* SnBaO2 [No. 99]: rev-vdW-DF2 incompressibility 60 GPa
* ordered CuIn0.5Ga0.5O2 [No. 164]: HSE06 calculated bandgap energy 1.87 eV
* HgSrBaAs2 [No. 156]: PBEsol (remark: without LO-TO splitting) ω_max(Γ) 149 cm⁻¹
* Co3CdN [Pm-3m], spins ferromagnetic: PBE net spin moment 0.62 μB per atom
* Tl3AsSe3 [No. 160], using the Tl3AsS3 cell parameters: PBE hole effective mass m_h* harmonically averaged over directions 0.284 m_e
* TiSnPb2O6 [No. 160]: PBEsol atomic volume 13.0 Å3/atom
* NbMo2Al6 [C222]: r2SCAN density of states N(E) averaged over approximately E_F ± 0.2 eV 0.772 states/eV per atom
* AlCoFe2 [No. 123]: PET-OMat-S (machine-learned potential) incompressibility 155 GPa